Calculated properties

HSE06 gives the (010) surface of BaPt2InSn (P21/m) (7.0 Å film) a mean density of states in a window of roughly ±0.2 eV centred on EF of 0.395 states/eV per atom.